Simulation summary

Crystal	Space group	System	Theory	Work function [eV]
Nb13In3	Fm-3	(201) surface	r²SCAN	4.08
V3Te(211) slab	Pm-3n, no. 223	-	r²SCAN	3.84